Simulation summary

Hg6(PF6)Te4F3 in R3, ISPIN = 1 / r2SCAN meta-GGA / calculated lowest direct bandgap: 3.11 eV
Mg2Ga3AlN4 in P3m1 / HSE06 hybrid DFT / calculated lowest direct bandgap: 3.15 eV / ρ: 4.93 g cm⁻³ / decomposition energy (negative if stable): 71 meV/atom
Na2(NO2)(NO3) in P1 / DFT (PBEsol) / calculated lowest direct bandgap: 2.63 eV
orthorhombic SiS2 / HSE06 hybrid DFT / calculated lowest direct bandgap: 4.23 eV